formula & space group & functional & remark & result & experimental value \\
\hline
K8FeSb7S16 & C2 & r2SCAN+rVV10 & the magnetic order is undecided & largest local moment 3.62 μ_B; saturation magnetic polarisation Js 0.06 T; energy advantage of parallel spin alignment over the best alternative arrangement 0.0 meV per magnetic atom & - \\
Al2Ge5O13 & C2/c & r2SCAN+rVV10 & - & compression modulus 257 GPa & - \\
SbOCl & Pnma & r2SCAN+D4 & - & formation energy per atom -1.30 eV per atom & SbOCl (P21/c): formation enthalpy -374 kJ/mol (single crystal, 298 K) \\
ScCrV3MoO9 & P-3 & HSE06 hybrid DFT & - & calculated VBM–CBM gap 2.12 eV & - \\
ScMgCu4 & F-43m & r2SCAN meta-GGA & - & crystallographic density Dx 6.26 g/cm³; energy relative to competing phases -27 meV per atom; cohesive energy 3.78 eV per atom; DOS at the Fermi level 0.45 per eV per atom & - \\
BaBe2As2 & I4/mmm & r2SCAN+rVV10 & - & volume per atom 19.6 A^3/atom & - \\
Fe3Co7 & Cmmm & r2SCAN meta-GGA & - & magnetization M 2.20 Bohr magnetons per atom & - \\
AgF3 & P2_1/c & r2SCAN meta-GGA & - & compression modulus 21 GPa & - \\